We ran HISS on tetragonal intermetallic Ti3WIr2 (P4/mmm, #123) and found that its calculated band gap is 0.00 eV. When monoclinic CdCu2GeSSe3 (Cm, #8) (pressure: 3 GPa) is calculated with r2SCAN, the volume is 21.3 Å³/atom. When trigonal intermetallic La2Ir (P-3m1, #164) is calculated with PET-OMat-S (machine-learned potential), the lowest optical phonon at the zone centre (negative if imaginary) is 78.96 cm⁻¹. When ScAlN2 (P3m1) (-1.6% biaxial strain in the (0001) plane) is calculated with PBEsol, the volume is 12.1 Å³/atom. When orthorhombic PbSn5SiO8 (Imm2, #44) is calculated with MACE-MPA-0+D3(BJ) (machine-learned potential), the bulk modulus is 30 GPa. When trigonal ZnGeS2 (P3m1, #156) is calculated with rev-vdW-DF2, the volume is 20.5 Å³/atom. We ran r2SCAN on tetragonal intermetallic TaV (P4/mmm, #123) (superlattice with a 3 + 3 repeat) and found that its density of states within about 0.4 eV of the Fermi level is 1.394 states/eV per atom, its Drude plasma energy (mean over directions) is 6.659 eV, its Drude plasma energy (in the basal plane) is 7.251 eV, its Drude plasma energy (along c) is 5.278 eV, its resistivity times mean free path, ρλ (mean over directions) is 5.160 10⁻¹⁶ Ω m² and its resistivity times mean free path, ρλ (in the basal plane) is 4.209 10⁻¹⁶ Ω m². We ran CAM-B3LYP on monoclinic strontium calcium indium arsenide Sr2CaIn2As4 (C2/m, #12) and found that its highest zone-centre vibration of the computed cell is 233.3 cm⁻¹. We ran TM on Sc6TaO12 (R-3) (remark: doubtful: the average over energy may be far from the value at the Fermi level itself, and can even change the other way) and found that its density of states within about 0.4 eV of the Fermi level is 0.591 states/eV per atom. When half-Heusler CoNbGe is calculated with SevenNet-0 (machine-learned potential), the volume is 16.0 Å³/atom. When rhombohedral Co4AsP3SeS3 (R3, #146) is calculated with PBE0-1/3, the shear modulus (Hill average) is 135.3 GPa, the Young's modulus (Hill average) is 310.4 GPa, the elastic constant C11 is 330.1 GPa, the elastic constant C12 is 59.80 GPa, the elastic constant C13 is 62.05 GPa and the elastic constant C33 is 292.5 GPa. When Mg2Zn3Se4Te (R3m) is calculated with HSE06, the calculated smallest direct gap is 1.547 eV. When monoclinic MnCu2SiS3Te (Cm, #8) is calculated with r2SCAN (remark: not the ground state), the density is 4.442 g/cm³, the mean distance to the nearest neighbour is 2.271 Å, the lattice constant a is 7.839 Å, the lattice constant b is 7.789 Å, the lattice constant c is 6.516 Å and the β of the conventional cell is 125.4 °. We ran HSE03 on Al4NAs3 (Amm2) and found that its density of states within about 0.2 eV of the Fermi level is 0.063 states/eV per atom. When hexagonal intermetallic BaAl2Sn3 (P6/mmm, #191) is calculated with TM (remark: doubtful: it includes the strain energy of another functional's geometry), the energy of formation is -0.19 eV/atom. When cubic vanadium cobalt silicide VCoSi (F-43m, #216) is calculated with PBEsol, the bulk modulus is 210 GPa.